Computed values

formula	case	theory	remark	a_iso(¹¹⁵In) [MHz]	¹¹⁵In HFCC (smallest-magnitude principal component) [MHz]	intermediate-magnitude principal value of the ¹¹⁵In hyperfine tensor [MHz]	¹¹⁵In hyperfine interaction along the principal axis of strongest coupling [MHz]
amorphous InGaZnO4 generated with a cooling rate of 3 K/ps	In atom (neighbours O at 2.19, 2.20, 2.22, 2.24 and 2.32 Å; nearest metal Zn at 3.05 Å; 1.97 Å from the defect) with the most spin in its sphere at an O vacancy (charge +1; the missing O was bonded to 2 In and 1 Ga; nearest metals In at 2.0 Å, Ga at 2.0 Å, In at 2.1 Å, Ga at 3.3 Å and Zn at 3.5 Å)	r2SCAN meta-GGA	not checked against measurements; a learned potential made the glass; it may ionize in a larger cell; this method's Ga and In couplings were 30 to 70% too small in two measured radicals; the isotropic part lacks core polarization; this form is never the stable one in HSE06	3408	3343	3347	3534